Simulation summary

Within GGA-PBEsol, tetragonal Sn3Si11 (space group I-4m2) is found to have an elastic stiffness c33 of 126.1 GPa, an elastic stiffness c44 of 58.31 GPa, a ν (Hill average) of 0.250, an empirically estimated Vickers hardness of 7.077 GPa, a longitudinal wave velocity of the polycrystalline aggregate of 6.364 km/s and a vt (polycrystal) of 3.676 km/s. Within GGA-PBEsol, tetragonal Pd5GaSe (space group P4/mmm) is found to have an elastic stiffness c33 of 199.8 GPa, an elastic stiffness c44 of 62.35 GPa, a ν (Hill average) of 0.367, a longitudinal wave velocity of the polycrystalline aggregate of 4.650 km/s, a vt (polycrystal) of 2.128 km/s and a Debye temperature (elastic) of 286.9 K. Within GGA-PBEsol, rhombohedral Pt3Se2 (space group R32) is found to have an elastic stiffness c33 of 224.9 GPa, an elastic stiffness c44 of 14.47 GPa, a direction-averaged Drude plasma frequency of 3.322 eV, an ωp (basal plane) of 3.121 eV, a Drude plasma energy ħω_p along the c axis of 3.690 eV and a ρ × λ (directional average) of 21.80 10⁻¹⁶ Ω m². hexagonal Ti2NbCu6 (space group P6/mmm) was studied in GGA-PBEsol, where its elastic stiffness c33 equals 300.0 GPa, its elastic stiffness c44 equals 51.15 GPa, its ν (Hill average) equals 0.306, its longitudinal wave velocity of the polycrystalline aggregate equals 5.708 km/s, its vt (polycrystal) equals 3.019 km/s and its Debye temperature (elastic) equals 427.9 K. Within GGA-PBEsol, tetragonal TaV2N3 (space group P4/mmm) is found to have an elastic stiffness c33 of 499.7 GPa, an elastic stiffness c44 of 72.45 GPa, a ν (Hill average) of 0.343, a longitudinal wave velocity of the polycrystalline aggregate of 7.139 km/s, a vt (polycrystal) of 3.493 km/s and a Debye temperature (elastic) of 527.9 K. TiNb2Mo3 (space group P4/mmm) was studied in GGA-PBEsol, where its elastic stiffness c33 equals 323.5 GPa, its elastic stiffness c44 equals 32.60 GPa, its direction-averaged Drude plasma frequency equals 7.423 eV, its ωp (basal plane) equals 7.625 eV, its Drude plasma energy ħω_p along the c axis equals 7.000 eV and its ρ × λ (directional average) equals 5.782 10⁻¹⁶ Ω m². Within GGA-PBEsol, Ta3CuZn2 (space group P4/mmm) is found to have an elastic stiffness c33 of 242.8 GPa, an elastic stiffness c44 of 127.2 GPa, a ν (Hill average) of 0.317, a longitudinal wave velocity of the polycrystalline aggregate of 4.580 km/s, a vt (polycrystal) of 2.370 km/s and a Debye temperature (elastic) of 319.2 K. Within HSE, Ba2RuRhSi2 (space group P-4m2) (remark: doubtful: it relaxed to a cell whose proportions differ from the given one's by over 8%) is found to have an elastic stiffness c33 of 19.28 GPa, an elastic stiffness c44 of 5.54 GPa, a ν (Hill average) of 0.227, a longitudinal wave velocity of the polycrystalline aggregate of 3.351 km/s, a vt (polycrystal) of 1.992 km/s and a Debye temperature (elastic) of 214.9 K. tetragonal Ru5NiAl6 (space group P4/mmm) was studied in GGA-PBEsol, where its elastic stiffness c33 equals 338.1 GPa, its elastic stiffness c44 equals 125.6 GPa, its ν (Hill average) equals 0.275, its longitudinal wave velocity of the polycrystalline aggregate equals 6.801 km/s, its vt (polycrystal) equals 3.790 km/s and its Debye temperature (elastic) equals 534.8 K. hexagonal CaScS2 (space group P63/mmc) was studied in GGA-PBEsol, where its elastic stiffness c33 equals 155.0 GPa, its elastic stiffness c44 equals 58.23 GPa, its ν (Hill average) equals 0.235, its longitudinal wave velocity of the polycrystalline aggregate equals 6.884 km/s, its vt (polycrystal) equals 4.051 km/s and its Debye temperature (elastic) equals 497.8 K. rhombohedral CoPt2Al4 (space group R-3m) was studied in HSE, where its elastic stiffness c33 equals 291.2 GPa, its elastic stiffness c44 equals 88.91 GPa, its ν (Hill average) equals 0.273, its longitudinal wave velocity of the polycrystalline aggregate equals 5.726 km/s, its vt (polycrystal) equals 3.200 km/s and its Debye temperature (elastic) equals 435.0 K. trigonal CsZnInF6 (space group P312) was studied in GGA-PBEsol, where its elastic stiffness c33 equals 34.10 GPa, its elastic stiffness c44 equals 10.67 GPa, its ν (Hill average) equals 0.334, its longitudinal wave velocity of the polycrystalline aggregate equals 3.380 km/s, its vt (polycrystal) equals 1.687 km/s and its Debye temperature (elastic) equals 211.0 K. tetragonal Ti4NiPd (space group P4/mmm) was studied in GGA-PBEsol, where its elastic stiffness c33 equals 185.2 GPa, its elastic stiffness c44 equals 86.51 GPa, its ν (Hill average) equals 0.320, its longitudinal wave velocity of the polycrystalline aggregate equals 6.005 km/s, its vt (polycrystal) equals 3.092 km/s and its Debye temperature (elastic) equals 419.4 K. tetragonal YLuInO2 (space group I4mm) was studied in GGA-PBEsol, where its elastic stiffness c33 equals 67.67 GPa, its elastic stiffness c44 equals 22.84 GPa, its ν (Hill average) equals 0.266, its longitudinal wave velocity of the polycrystalline aggregate equals 3.853 km/s, its vt (polycrystal) equals 2.175 km/s and its Debye temperature (elastic) equals 267.8 K. Within rVV10, tetragonal Nb4Si3GeTe4 (space group I-42m) is found to have an elastic stiffness c33 of 56.47 GPa, an elastic stiffness c44 of 9.48 GPa and a ν (Hill average) of 0.276. Within GGA-PBEsol, hexagonal Ti6PdAs2 (space group P-62m) is found to have an elastic stiffness c33 of 205.8 GPa, an elastic stiffness c44 of 91.71 GPa, a ν (Hill average) of 0.281, a longitudinal wave velocity of the polycrystalline aggregate of 6.300 km/s, a vt (polycrystal) of 3.477 km/s and a Debye temperature (elastic) of 459.7 K. Within GGA-PBEsol, tetragonal Al8As7Sb (space group P-4m2) is found to have an elastic stiffness c33 of 102.8 GPa, an elastic stiffness c44 of 49.04 GPa, a ν (Hill average) of 0.269, an empirically estimated Vickers hardness of 5.729 GPa, a longitudinal wave velocity of the polycrystalline aggregate of 5.620 km/s and a vt (polycrystal) of 3.162 km/s. Within GGA-PBEsol, Ti4Mo4C3N (space group I4mm) is found to have an elastic stiffness c33 of 497.7 GPa, an elastic stiffness c44 of 109.1 GPa, a ν (Hill average) of 0.272, a longitudinal wave velocity of the polycrystalline aggregate of 7.782 km/s, a vt (polycrystal) of 4.354 km/s and a Debye temperature (elastic) of 629.7 K. hexagonal YRuAl (space group P-62m) was studied in HSEsol, where its elastic stiffness c33 equals 161.3 GPa, its elastic stiffness c44 equals 55.80 GPa, its ν (Hill average) equals 0.356, its longitudinal wave velocity of the polycrystalline aggregate equals 5.197 km/s, its vt (polycrystal) equals 2.459 km/s and its Debye temperature (elastic) equals 312.8 K. Within GGA-PBEsol, BaZn2GeGa (space group I4mm) is found to have an elastic stiffness c33 of 90.49 GPa, an elastic stiffness c44 of 52.76 GPa, a direction-averaged Drude plasma frequency of 4.611 eV, an ωp (basal plane) of 4.810 eV, a Drude plasma energy ħω_p along the c axis of 4.186 eV and a ρ0λ along c of 18.48 10⁻¹⁶ Ω m². LaTiAs (space group P4/nmm) was studied in GGA-PBEsol, where its elastic stiffness c33 equals 99.23 GPa, its elastic stiffness c44 equals 19.61 GPa, its direction-averaged Drude plasma frequency equals 2.810 eV, its ωp (basal plane) equals 3.143 eV, its Drude plasma energy ħω_p along the c axis equals 1.984 eV and its ρ × λ (directional average) equals 20.50 10⁻¹⁶ Ω m². trigonal Ba2CdF6 (space group P-3m1) was studied in GGA-PBEsol, where its elastic stiffness c33 equals 125.9 GPa, its elastic stiffness c44 equals 35.92 GPa, its ν (Hill average) equals 0.320, its longitudinal wave velocity of the polycrystalline aggregate equals 4.279 km/s, its vt (polycrystal) equals 2.201 km/s and its Debye temperature (elastic) equals 293.6 K. Within GGA-PBEsol, Nb4CuGaC2 (space group P-6m2) is found to have an elastic stiffness c33 of 288.1 GPa, an elastic stiffness c44 of 110.6 GPa, a ν (Hill average) of 0.277, a longitudinal wave velocity of the polycrystalline aggregate of 6.480 km/s, a vt (polycrystal) of 3.600 km/s and a Debye temperature (elastic) of 496.3 K. Within GGA-PBEsol, tetragonal Mg4ScAg (space group P4/mmm) is found to have an elastic stiffness c33 of 56.47 GPa, an elastic stiffness c44 of 49.52 GPa, a direction-averaged Drude plasma frequency of 4.792 eV, an ωp (basal plane) of 5.264 eV, a Drude plasma energy ħω_p along the c axis of 3.670 eV and a ρ × λ (directional average) of 12.45 10⁻¹⁶ Ω m².